Cu3ReBr2F6 in C2/m by DFT (r2SCAN) -> site moments (Re) 1.31 μB
YCo₃Si₂ in P6/mmm, no. 191 by DFT (r2SCAN) -> reflectance (450 nm) 40 %, reflectance (550 nm) 46 %, reflectance (633 nm) 52 %, reflectance (650 nm) 53 %
CaLaNi₂P₂ in P3̄m1, no. 164 by DFT (r2SCAN) -> elastic constant (C11) 193 GPa, elastic constant (C12) 80.1 GPa, elastic constant (C13) 60.5 GPa, elastic constant (C33) 137 GPa, elastic constant (C44) 49.3 GPa, elastic constant (C14) -8.9 GPa
La₂₃Mg₄Rh₇ in P6₃mc, no. 186 by DFT (r2SCAN) -> nearest neighbours (La–Rh) 2.84 Å, nearest neighbours (Mg–Mg) 3.18 Å, nearest neighbours (La–Mg) 3.49 Å
Fe3Ge in Fm-3m by DFT (r2SCAN) -> colour CIELAB (L*) 82, colour CIELAB (a*) -2, colour CIELAB (b*) 9, colour CIELAB (C*) 9
Sc₃PtGe₃ in C2/m, no. 12 by DFT (r2SCAN) -> plasma frequency 2.65 eV, rms Fermi velocity 3.45 ×10⁵ m/s, resistivity times mean free path 25.3 ×10⁻¹⁶ Ω m², lowest plasma frequency 2.36 eV, highest plasma frequency 3.04 eV, resistivity times mean free path along best axis 19.9 ×10⁻¹⁶ Ω m²
Y6RuCu5 in Cmmm by DFT (r2SCAN) -> electrons per atom (filled shells, Y 4d) 2.2, band centre from the Fermi level (filled shells, Y 4d) -1.99 eV, electrons per atom (filled shells, Ru 4d) 7.5, band centre from the Fermi level (filled shells, Ru 4d) -1.74 eV, electrons per atom (filled shells, Cu 3d) 9.7, band centre from the Fermi level (filled shells, Cu 3d) -3.15 eV
CaY2Au3 in P4/mmm by DFT (r2SCAN) -> mean Bader charge (Ca) 1.39 e, mean Bader charge (Y) 1.74 e, mean Bader charge (Au) -1.63 e